TlBSe3 (space group Cc); r²SCAN+SOC (remark: The undoped crystal's own electrons and holes change the coefficient by 10 μV/K or more up to 10¹⁸ per cm³ at 900 K, and the second set's often at heavier doping and lower temperature too. Those values hang on the gap, and on giving electrons and holes the same relaxation time. r2SCAN usually makes a gap too narrow. HSE06 gives these bands a gap of 1.56 eV); thermopower of the undoped material at 600 K assuming DOS-proportional scattering: -758 μV K⁻¹; thermopower of the undoped material at 900 K assuming DOS-proportional scattering: -483 μV K⁻¹
MnFe15 (space group Pm-3m); r²SCAN; one-dimensional rms displacement of Mn atoms at 0 K: 0.041 Å; one-dimensional rms displacement of Fe atoms at 0 K: 0.039 Å
Zn2TeSe (space group P-4m2); r²SCAN and r²SCAN+rVV10; highest linear electro-optical (Pockels) coefficient: 3.21 pm/V; max. electro-optic FOM (n³r): 61.7 pm/V; max. EO figure of merit n³r/ε<sub>r</sub> (ε<sub>r</sub> parallel to the field): 6.16 pm/V
FeAsP (space group No. 14), at 600 kelvin; r²SCAN; median mean free path (MFP) of heat-conducting phonons: 38 nm; median speed of heat-carrying phonons: 3.9 km/s; median lifetime of heat-carrying phonons: 9.0 ps
Ba3FeRhO6 (space group R-3c); r²SCAN+U; phonon contribution to the Helmholtz free energy (T = 50 K): 51 meV per atom; phonon contribution to the Helmholtz free energy (T = 100 K): 49 meV per atom; phonon contribution to the Helmholtz free energy (T = 200 K): 36 meV per atom; phonon contribution to the Helmholtz free energy (T = 298 K): 15 meV per atom; phonon contribution to the Helmholtz free energy (T = 600 K): -89 meV per atom; phonon contribution to the Helmholtz free energy (T = 1000 K): -285 meV per atom
FeCr<sub>2</sub>SeS<sub>3</sub> (space group No. 8); r²SCAN+U and HSE06; maximum polar-mode LO frequency ω<sub>LO</sub>: 382 cm^-1
Zr<sub>2</sub>Sb (space group No. 139); r²SCAN; electron–phonon coupling constant λ: 0.42; proportion of the total e-ph coupling strength λ carried by the three lowest-lying branches: 36 %; superconducting critical temperature T<sub>c</sub>: 0.30 K; T<sub>c</sub> (anisotropic): 0.61 K; superconducting transition temperature from the McMillan formula: 0.38 K; superconducting transition temperature from the Allen–Dynes formula: 0.38 K
CsSb2F7 (space group C2/c); r²SCAN; maximum polar-mode LO frequency ω<sub>LO</sub>: 570 cm^-1